{"formula": "Si3N2O3", "sg": "Cmc21", "xc": "MACE-MPA-0 (machine-learned potential)", "formation enthalpy [eV/atom]": -1.8}
{"formula": "Y6WO12", "sg": "R-3", "xc": "HSE06@PBE", "calculated lowest direct band-gap energy E_dir [eV]": 5.059}
{"formula": "PbRuAs2", "sg": "R3m", "case": "at 4 GPa", "xc": "AM05", "atomic volume [Å³/atom]": 24}
{"formula": "MnFePtCo", "sg": "P4mm", "xc": "DFT (PBE)", "a [Å]": 2.894, "c [Å]": 6.305, "D_calc [g/cm³]": 11.47, "mean nearest-neighbour distance [Å]": 2.528}
{"formula": "Li2TaSbO6", "sg": "R-3", "xc": "DFT (PBEsol)", "atomic volume [Å³/atom]": 11}
{"formula": "SnHfSi2O8", "sg": "Cm", "xc": "MACE-MPA-0 (machine-learned potential)", "largest normal-mode wavenumber at the simulation cell's Brillouin-zone center [1/cm]": 880.9, "E − E(Pm order, 22% unlike pairs) [meV per atom]": -13.82}
{"formula": "rutile SnO2", "sg": "P42/mnm", "case": "-1.5% uniaxial strain along [100]", "xc": "hybrid DFT (HSE06)", "calculated band gap [eV]": 2.9, "lab value": "unstrained SnO2 (tetragonal, P42/mnm): band gap = 3.6 eV"}
{"formula": "ordered Mg0.5Zn0.5Se", "sg": "P3m1", "case": "+1.6% biaxial strain in the (0001) plane", "xc": "hybrid DFT (HSE06)", "calculated band gap [eV]": 2.5}